First-principles data

We ran DFT-PBE on NiIrCo in P3m1, trigonal (remark: doubtful) and found that its density of states within about 0.4 eV of the Fermi level is 1.375 states/eV per atom and its largest spin moment on one atom is 1.643 μB.